Calculated properties

LDA on r2SCAN+rVV10 geometries gives a free-standing (010) slab of monoclinic (P21/c) ZrO2 with 4 cation layers (pristine surface) (remark: not checked against measurements; the film left that phase as it relaxed, and what it became depends on the search) a surface excess energy per unit area relative to the parent crystal, averaged over both sides of 1.414 J/m², a ΔE_tot w.r.t. the bulk P21/c phase of 591.3 meV per cation and an unsigned vacuum potential jump ΔV_vac between opposite faces of 0.00 eV.
r2SCAN+rVV10 predicts that RuO4 adsorbed on a full inhibitor layer of hexafluoroacetylacetone (enol) (bound by Hhfac → C5HO2F6* + ½ H2; 2.5 per nm²), less one molecule per cell, on clean ruthenium (0001) surface (simulation cell cross-section 1.57 nm²) has a shortest adsorbate–surface O–Ru distance (O of the adsorbate, Ru of the surface) of 1.87 Å, a height of the precursor's Ru relative to the undisturbed layer's topmost non-H atom of -1.8 Å and a q_Bader of the adsorbed molecule of -1.29 e.